{"formula": "MoAu₅ intermetallic", "sg": "Cmmm", "xc": "PBEsol+DMFT", "remark": "not the ground state", "largest long-lived d-shell local moment in the paramagnetic state [μB]": 2.468, "instantaneous d-shell moment (maximum over sites) [μB]": 2.951}